Simulation summary

Task: estimate the DFT-r2SCAN result for the (0001) face of yttrium fluoride YF3 [P-3c1, no. 165].
Answer: surface energy 0.62 J/m^2

Task: estimate the r2SCAN+rVV10 result for the (100) surface of LiCaAs [Pnma].
Answer: surface energy 1.00 J/m^2

Q: What does DFT-r2SCAN give for the (110) face of magnesium zinc titanium oxide MgZnTiO4 [P4122, no. 91]?
A: The surface energy is 1.20 J/m^2.

Task: estimate the r2SCAN+rVV10 result for the (0001) face of K5PS [P63/mmc, no. 194].
Answer: surface energy 0.26 J/m^2